Computed values

Au2YCa [P4/mmm, tetragonal] was studied in r2SCAN, where its Fermi-level DOS projected onto Ca 3d orbitals (per eV per Ca atom) equals 0.39, its Fermi-level DOS projected onto Y 4d orbitals (per eV per Y atom) equals 0.99 and its Fermi-level DOS projected onto Au 5d orbitals (per eV per Au atom) equals 0.080.
Within r2SCAN+rVV10 shifted to the HSE06 gap, C4H5N3O2 [P21/c, monoclinic] is found to have a direct absorption edge (α = 1 μm⁻¹) of 5.18 eV, a computed blueshift of the absorption onset from the bandgap of 0.00 eV, a direct absorption edge (α = 10 μm⁻¹) of 5.22 eV, an α_dir(589 nm) of 0.00 per μm and a theoretical maximum power conversion efficiency of a 0.5 μm thick solar cell from direct absorption of 0.0 %.
Within r2SCAN, AlBiO3 [I4/mcm, tetragonal] is found to have a band gap pressure coefficient of 9.3 meV/GPa, a computed V(dE_g/dV) of -1.89 eV, a computed volume deformation potential of the minimum direct band gap of -0.60 eV and a bulk modulus under hydrostatic loading of 203 GPa.
Co2EuAs2 [I4/mmm, tetragonal] was studied in r2SCAN, where its ε2 at 3 eV excluding the intraband (Drude) term equals 7.6 and its ε2 at 5 eV excluding the intraband (Drude) term equals 9.2.
Within r2SCAN, CuPbAg2F8 [P-1, triclinic] is found to have a hole effective mass along a direction 2° from [10−1] of 1.6 m0, a hole effective mass along a direction 25° from [101] of 5.6 m0 and an effective mass of holes at 3° to the ac-plane normal of 19 m0.
La5PdIn4 [P4/mmm] was studied in r2SCAN, where its ε1 at 633 nm equals -3.3 and its imaginary part of the dielectric function at 633 nm equals 23.
RhMnP [Pnma, orthorhombic] was studied in r2SCAN, where its electric field gradient Vzz at P equals 1.70 ×10²¹ V/m² and its (Vxx − Vyy)/Vzz at the P site equals 0.66.
Within r2SCAN+rVV10, Al2CaTe4 [Cccm, orthorhombic] is found to have an energy above the ground-state hull of 8 meV atom⁻¹, a cohesive energy of 3.73 eV/atom, a ρ of 4.56 g/cm^3 and a formation energy with SOC of -0.908 eV/atom.
Within r2SCAN, AuPdSr2N [P4/mmm, tetragonal] is found to have an electric field gradient Vzz at Sr of -13.4 ×10²¹ V/m², a (Vxx − Vyy)/Vzz at the Sr site of 0.12, a Sr quadrupolar coupling constant CQ (absolute value) of 99.1 MHz, a highest nuclear quadrupole resonance frequency of strontium of 16.5 MHz, an electric field gradient Vzz at N of 1.70 ×10²¹ V/m² and a (Vxx − Vyy)/Vzz at the N site of 0.00.
Within r2SCAN+U, Co2Na4Rb2O5 [P42/mnm, tetragonal] is found to have a mean Bader atomic volume of rubidium of 25.5 Å3, a mean Bader atomic volume of sodium of 8.9 Å3, a mean Bader atomic volume of cobalt of 15.3 Å3 and a mean Bader atomic volume of oxygen of 18.6 Å3.
Zr6VTe2 [P-62m] was studied in r2SCAN, where its Te 5p orbital occupancy per atom equals 4.2 and its occupied Te 5p band center relative to the Fermi level equals -5.12 eV.
Within r2SCAN, RbH3FPO4 [Pna21, orthorhombic] is found to have an O 2p orbital occupancy per atom of 5.0, a normalized first moment of the occupied O 2p projected density of states about the VBM of -2.52 eV, a F 2p orbital occupancy per atom of 5.7 and a normalized first moment of the occupied F 2p projected density of states about the VBM of -2.57 eV.
VNaK2F6 [R-3m, rhombohedral] was studied in r2SCAN+U shifted to the HSE06 gap, where its direct absorption edge (α = 10 μm⁻¹) equals 7.62 eV, its α_dir(589 nm) equals 0.00 per μm and its theoretical maximum power conversion efficiency of a 0.5 μm thick solar cell from direct absorption equals 0.2 %.
Sc2Ir2Zn [C2/c] was studied in r2SCAN, where its Sc 3d orbital occupancy per atom equals 1.8, its occupied Sc 3d band center relative to the Fermi level equals -2.59 eV, its Ir 5d orbital occupancy per atom equals 8.2, its occupied Ir 5d band center relative to the Fermi level equals -2.94 eV, its Zn 3d orbital occupancy per atom equals 9.9 and its occupied Zn 3d band center relative to the Fermi level equals -7.29 eV.
Within r2SCAN, Au2RaO4 [I41/a, tetragonal] is found to have a mh (∥ ab) of 4.6 m0 and a hole effective mass along c of 3.8 m0.
AlRhRuY2 [Imm2, orthorhombic] was studied in r2SCAN, where its compression modulus equals 114 GPa.